At the r²SCAN level, the P atom occupying one Al site at a Σ11 (113)/[1-10] symmetric tilt grain boundary in Cu3Au-type Al3Sc (substituting for Al 2.5 Å from the boundary plane, one solute atom per 1.11 nm²) (remark: not checked against measurements) shows a segregation energy from a substitutional site in bulk Al3Sc (negative if bound) of -0.35 eV.